Calculated properties

When V2As3 (C2/m) is calculated with r2SCAN (remark: the magnetic order is undecided), the net spin moment is 0.50 Bohr magnetons per atom.
We ran r2SCAN on Na3CaBiO5 (P-1) and found that its net spin moment is 0.00 Bohr magnetons per atom.
When AgZnF3 (Pm-3m) is calculated with PBE, the net spin moment is 0.00 Bohr magnetons per atom.
We ran r2SCAN on ScIn7 (Fm-3m) and found that its net spin moment is 0.00 Bohr magnetons per atom.
When Lu3HfIr4 (Im-3m) is calculated with PBE, the net spin moment is 0.00 Bohr magnetons per atom.
When Cs2Ag2BeP2 (C2/m) is calculated with HSE06, the net spin moment is 0.00 Bohr magnetons per atom.
We ran r2SCAN on HfFeSi (P-62m) and found that its net spin moment is 0.00 Bohr magnetons per atom.
When MgVI4 (R-3m) is calculated with r2SCAN+rVV10 (remark: the magnetic order is undecided), the net spin moment is 0.50 Bohr magnetons per atom.
We ran r2SCAN on AcIr2 (Fd-3m) and found that its net spin moment is 0.00 Bohr magnetons per atom.
We ran HSEsol on CsAgCl3 (I4/mmm) and found that its net spin moment is 0.00 Bohr magnetons per atom.
When LaMo2Re2Si2 (Cmmm) is calculated with r2SCAN, the net spin moment is 0.00 Bohr magnetons per atom.
We ran r2SCAN+rVV10 on RuOCl3 (P42/mnm) and found that its net spin moment is 0.00 Bohr magnetons per atom.